Calculations on tetragonal RuRhPt$_{2}$Al$_{4}$ (space group P4mm, No. 99) with DFT-PBEsol yield a calculated band gap of 0.00 eV. Calculations on tetragonal Fe$_{2}$Ni$_{3}$Cu(1 1 0) surface (space group P4/mmm, No. 123) (film thickness 10.5 Å) with DFT-HSE06 yield a density of states within about 0.2 eV of the Fermi level of 0.257 states/eV per atom, a spin polarisation near the Fermi level of -13.51 % and a largest spin moment on one atom of 3.400 μB. With DFT-HSE06, we obtain for orthorhombic HfTi$_{3}$Si$_{4}$(1 1 0) surface (space group Pmc2$_{1}$, No. 26) (film thickness 8.3 Å) a calculated band gap of 0.00 eV. Calculations on a substitutional iron impurity at the rhodium site in L12 TaRh$_{3}$ (space group Pm$\bar{3}$m, No. 221) (on 1 of 24 sublattice sites) with DFT-HSE06 yield a density of states within about 0.4 eV of the Fermi level of 0.368 states/eV per atom, a spin polarisation near the Fermi level of 9.52 %, a net spin moment of the cell of 2.426 μB and a largest spin moment on one atom of 3.244 μB. Calculations on tetragonal LaNi$_{4}$Si$_{2}$(1 0 1) surface (space group I4/mcm, No. 140) (film thickness 7.7 Å) with DFT-r2SCAN yield a density of states within about 0.2 eV of the Fermi level of 0.692 states/eV per atom. With vdW-DF-cx, we obtain for a (110) surface slab of ZrTiPd$_{2}$ (approximately 13 Å thick, indexed in the ordered unit cell, with Ni on the outermost Pd sites) a density of states within about 0.2 eV of the Fermi level of 0.988 states/eV per atom. With DFT-HSE06, we obtain for tetragonal LaAg$_{2}$Al$_{2}$(1 0 0) surface (space group P4/nmm, No. 129) (film thickness 8.8 Å) (remark: doubtful: it includes the strain energy of another functional's geometry) a surface energy of 1.12 J/m². With DFT-HSE06, we obtain for a substitutional titanium impurity at the molybdenum site (site 2 of 2) in orthorhombic Mo$_{2}$Ir$_{5}$Pt (space group Amm2, No. 38) (on 1 of 8 sublattice sites) (remark: doubtful: it includes the strain energy of another functional's geometry) a substitution energy of -2.44 eV.